| compound | symmetry | case | method | remark | result |
|---|---|---|---|---|---|
| Ti2CoSb | P21/m, No. 11 | - | hybrid DFT (HSE06) | - | calculated VBM–CBM gap 0.0 eV |
| LiSrHfNbO6 | F-43m, No. 216 | - | SOGGA11 | - | VRH shear modulus G 93.92 GPa; isotropic Young's modulus in the Voigt–Reuss–Hill (VRH) scheme 237.9 GPa; C11 362.6 GPa; C12 73.23 GPa; C44 69.84 GPa |
| IrCu5 | R32, No. 155 | (10-10) plane strained biaxially by -0.75% | PET-MAD-S 1.6 (machine-learned potential) | - | volume 12 Å³/atom |
| Rb2ZnGeSe4 | I-42m, No. 121 | - | HSE03 | - | calculated VBM–CBM gap 2.6 eV |
| Ti6Ge2Ta | P-62m, No. 189 | - | PET-MAD-S 1.6 (machine-learned potential) | - | C44 73.06 GPa; Poisson's ratio (Voigt–Reuss–Hill average) 0.301; speed of sound (longitudinal, polycrystalline) 5.360 km/s; transverse sound velocity vt of the polycrystalline aggregate 2.860 km/s; θD from the mean sound velocity 370.3 K |
| AlPd3 | Pm-3m, No. 221 | - | hybrid DFT (HSE06) | - | electronic DOS in a window of about ±0.2 eV centered on the Fermi energy 0.444 states/eV per atom; mean Fermi velocity ⟨vF⟩ 5.783 10⁵ m/s |
| MgZrHg | P4/nmm, No. 129 | - | PET-MAD-S 1.6 (machine-learned potential) | doubtful: it relaxed to a cell whose proportions differ from the given one's by over 8% | bulk modulus B 68 GPa |
| CaCuFeP2 | I-4m2, No. 119 | - | r2SCAN+SOC | not the ground state | electronic DOS in a window of about ±0.2 eV centered on the Fermi energy 0.296 states/eV per atom; maximum site-projected spin moment 2.102 Bohr magnetons; maximum absolute local orbital moment 0.048 Bohr magnetons |